Calculated properties

Task: estimate the DFT (PBEsol) result for tetragonal BaTiO3 [P4mm].
Answer: density ρ 6.045 g cm⁻³, ⟨dNN⟩ 2.089 Å, a 3.967 Å and ⟨dNN⟩ (Ba site, 8-fold coordination) 2.798 Å
Experiment gives BaTiO3 (P4mm) a density of 6.02 g/cm³ (perovskite) and a = 3.99, c = 4.04 Å (tetragonal perovskite).

Q: What does DFT (LDA) give for SnGe3Se4 [#6] (uniaxial [100] strain of +2%, laterally clamped)?
A: The energy relative to the unstrained structure is 1.262 meV/atom and the axial stress under uniaxial loading (tensile positive) is 0.854 GPa.

Q: What does DFT (PBEsol) give for Os4GeSi3 [R3]?
A: The a is 6.736 Å, the c lattice constant is 8.365 Å, the density ρ is 13.91 g cm⁻³, the ⟨dNN⟩ is 2.393 Å, the shortest Os–X distance (X in the first shell) is 2.384 Å and the maximum distance from Os to its first-shell neighbors is 2.949 Å.

Task: estimate the DFT (r2SCAN) result for Ba4CaZr5O15 [Cmmm].
Answer: hole effective mass (harmonic mean over directions) 1.469 m_0